Simulation summary

α-quartz GeO2 (space group P3121), Al on Ge's site next to interstitial H, charge 0, C1 symmetry
functional: DFT (r2SCAN)
bond length r(H–O) in the defect centre: 0.984 Å
H···O distance from the defect H atom to the nearest acceptor it points toward: 2.098 Å
average Al–O bond length over 3 bonds to the defect Al: 1.720 Å
net integrated spin magnetization: 0 μB

monoclinic ZrO2 (space group P21/c), Nb on Zr's site next to interstitial H, charge +1, C1 symmetry
functional: HSE06 at r²SCAN's lattice
bond length r(H–O) in the defect centre: 0.975 Å
H···O distance from the defect H atom to the nearest acceptor it points toward: 1.938 Å

zircon-type hafnium(IV) silicate, (Ti$_\text{Hf}$–H$_\text{i}$) defect complex, charge 0, C1 symmetry
functional: DFT (r2SCAN)
bond length r(H–O) in the defect centre: 0.985 Å
H···O distance from the defect H atom to the nearest acceptor it points toward: 2.054 Å
net integrated spin magnetization: 1 μB